First-principles data

According to rev-vdW-DF2, the surface reaction HCHO_ads → CH2_ads + O_ads on Rh(111) with 3.0 × 10¹⁴ cm⁻² of preadsorbed CH2CHCH2 (1.01 nm² cell) has a breaking C-O bond distance at the TS of 2.13 Å, a ν_imag of the transition state (magnitude, slab frozen) of 376 cm⁻¹, a Bader charge on the adsorbate in the transition state (net) of -0.76 e and a change in forward activation energy on including zero-point energy of -0.08 eV.